SOGGA11 gives orthorhombic YPt5Ga2 in Fmmm, no. 69 a density of states within about 0.4 eV of the Fermi level of 0.250 states/eV per atom.